formula & functional & adatom–Co bond length (shortest) at the lowest-barrier diffusion transition state [Å] & z$_{TS}$ − z$_{top}$(clean) for the lowest-barrier hop [Å] & Bader charge at the saddle point for the most favorable hop [e] & adatom spin moment magnitude (Hirshfeld) at the lowest-barrier hopping saddle point [μ_B] \\
\hline
individual Bi atom on the (0001) surface of Co & RPBE & 2.58 & 2.18 & 0.15 & 0.14 \\